Crystal; Space group; System; Theory; Remark; Result
BaSrIr; R-3m; -; vdW-DF-cx; -; average volume per atom 32 Å³/atom
ZrAsP; Pmma, orthorhombic; -; r2SCAN; -; "shear modulus 47 GPa; Young's modulus 125 GPa"
Nb₆Hg₂Zn; I4/mmm, tetragonal; -; r2SCAN+rVV10; -; compression modulus 145 GPa
LaMgNTe; R3m, rhombohedral; (112̄0) surface; r2SCAN; on (11−20), next to La and N; "kinetic barrier to dissociative adsorption of H₂ gas with the r2SCAN meta-GGA 0.41 eV; DFT-r2SCAN reaction barrier for H₂ dissociation from the adsorbed molecular precursor 0.51 eV; r2SCAN transition-state energy for H₂ dissociation 0.41 eV"
TaNbRe₂; Fm3̄m, cubic; -; r2SCAN; -; average volume per atom 16 Å³/atom
ReTcO₆; Fm3̄m, cubic; -; r2SCAN; -; "density 6.03 g/cc; E_hull (compound itself excluded from the hull) 4 meV/atom; E_coh 5.47 eV/atom; N(E_F) 0.24 per eV per atom"
Ra₂PO₂N₂H; Pnma, orthorhombic; -; r2SCAN+D4; -; net spin moment 0.0 μB per atom
Nb₄N₅; I4/m, tetragonal; neutral V_N; r2SCAN with the RPA's correction; -; RPA-corrected E_f(V_N) 2.26 eV
KCa₆O₆(O₂); P1̄, triclinic; -; r2SCAN; the magnetic order is undecided; net spin moment 0.1 μB per atom
NaAgGa₂O₄; P2₁, monoclinic; -; HSE06; -; average volume per atom 14 Å³/atom
Fe₄Ni₃Pt₂; I4/mmm, tetragonal; -; r2SCAN; the magnetic order is undecided; "largest site-resolved magnetic moment 3.14 μ_B; saturation magnetisation μ_0M_s 1.54 T; magnitude of the spin polarisation P at the Fermi energy 57 %; energy change from FM to the most stable non-FM ordering 2 meV per magnetic atom"
LaBiMg₁₇O₂₀; P2₁/m, monoclinic; -; r2SCAN+U; -; formation enthalpy -3.0 eV/atom
Co11Ir2; R-3m; -; r2SCAN; -; average volume per atom 12 Å³/atom
CoNi7; Fm-3m; (211) surface; RPBE; -; "DFT-RPBE adsorption energy E_ads of H -0.41 eV; DFT-RPBE OH adsorption energy -0.60 eV; energy of adsorption of H minus that of OH using the Hammer–Hansen–Nørskov revised PBE (RPBE) functional 0.19 eV"
Re₅IrAl₇; I4mm, tetragonal; (110) surface; PBEsol; -; workfunction 4.6 eV
V₈C₇; P4₃32, cubic; -; r2SCAN; -; formation enthalpy -0.6 eV/atom
Ce₃Sc₄N₈; R3̄m, rhombohedral; -; r2SCAN; -; "shear modulus 92 GPa; Young's modulus 234 GPa"
BeV₂O₆; P1̄, triclinic; element: Li; r2SCAN+U; -; theoretical specific capacity for lithium insertion 125 mAh/g
ZnGaBr₃; P2₁/c, monoclinic; -; DD-r2SCANH with spin-orbit coupling; -; DD-r2SCANH minimum direct gap minus fundamental gap 0.00 eV
Ba₄Zn₅As₄O₃; Pmna, orthorhombic; (100) surface, different surface termination; r2SCAN; may be polar; surface energy γ 1.3 J m⁻²
Hf₃Hg₄B₄; P3̄m1, trigonal; -; r2SCAN; -; "density 13.61 g/cc; E_coh 4.72 eV/atom; N(E_F) 0.352 per eV per atom"
CsY₂CuTeSe₃; Cmcm, orthorhombic; -; r2SCAN+rVV10; -; average volume per atom 28 Å³/atom
CsZr₂As₂N; I4/mmm, tetragonal; -; r2SCAN; -; "shear modulus 28 GPa; Young's modulus 73 GPa"
CaRh₃Zn₂; P6/mmm, hexagonal; (101̄0) surface; PBEsol; -; workfunction 3.1 eV